Simulation summary

Within HSE06@PBE, MoSeTe (P-3m1, #164) is found to have a computed E$_g$^dir of 1.678 eV.
Within DFT (LDA), Cr$_4$N$_8$Nb$_3$Zr (R3m, #160) (at 10 GPa) is found to have a net magnetization of 0.40 μB/atom.
Ga2AlN2As (P3m1) (+2.4% uniaxial strain along [11-20]) was studied in DFT-PBEsol, where its lattice parameter a equals 3.366 angstrom, its unit cell dimension c equals 8.649 angstrom, its mass per unit volume equals 5.207 g/cm^3, its average nearest-neighbor distance equals 2.006 angstrom, its minimum distance from N to its nearest neighbors equals 1.900 angstrom and its largest N–ligand distance in the first coordination shell equals 2.042 angstrom.
Within DFT-PBEsol, CuAu-I ordered As$_2$GaIn (P-4m2, #115) is found to have an atomic volume of 25.4 Å^3/atom.
Ta$_2$W (Fmmm, #69) was studied in WC, where its D(E) averaged from about 0.2 eV below to about 0.2 eV above E$_F$ equals 0.923 states/eV per atom and its mean Fermi speed equals 5.624 10⁵ m/s.
Within PBEsol+SOC, Al$_3$As$_2$P (Imm2, #44) (+2% uniaxial strain along [010]) is found to have an electron effective mass of 0.32 m_0.
GaHgSeTe (C2, #5) was studied in MACE-MPA-0 (machine-learned potential) (remark: doubtful: it relaxed to a cell whose proportions differ from the given one's by over 8%), where its formation energy per atom equals -0.22 eV atom⁻¹.
lead zirconate titanate 50/50 (Pmm2, #25) (+1.2% biaxial strain in the (010) plane) was studied in r2SCAN+rVV10 (remark: doubtful), where its electron effective mass equals 0.53 m_0.
Within DFT-PBEsol, AuCu$_7$O$_4$ (P2/m, #10) is found to have a mass per unit volume of 7.412 g/cm^3, an average nearest-neighbor distance of 1.850 angstrom, a lattice parameter a of 4.283 angstrom, a b-axis length of 5.922 angstrom, a unit cell dimension c of 6.240 angstrom and a conventional unit cell angle β of 92.65 degrees.
Within SevenNet-l3i5 (machine-learned potential), GaN$_7$Sc$_6$ (Immm, #71) is found to have a G$_H$ of 123.3 GPa and a VRH Young's modulus of 306.6 GPa.
Within DFT-PBEsol, CoCuPt$_2$ (R3m, #160) is found to have a mass per unit volume of 16.03 g/cm^3, an average nearest-neighbor distance of 2.549 angstrom, a lattice parameter a of 2.676 angstrom and a mean Cu-site bond distance (CN = 12) of 2.620 angstrom.
C$_5$HfSi$_5$Sn (P3m1, #156) was studied in PET-OMat-S (machine-learned potential) (remark: doubtful: it includes the strain energy of another functional's geometry), where its formation energy per atom equals -0.08 eV atom⁻¹.